Calculated properties

Calculations on interstitial C near the interface of nitrided SiO2 on the polar faces of 4H-SiC (5.6 Å into the amorphous SiO2 from interface 2, the C face, (000-1), of 4H-SiC against nitrided SiO2, bonded to 2 O + 1 Si at charge +2, bonded to 1 O + 2 Si at charge -2) with TASK (remark: one site in one model; a metastable level in HSE06; not converged with the cell's size; the same calculation in HSE06 missed its lab check) yield a thermodynamic charge-state transition energy (+2/+1) measured from the valence band top of 4H-SiC of 0.94 eV.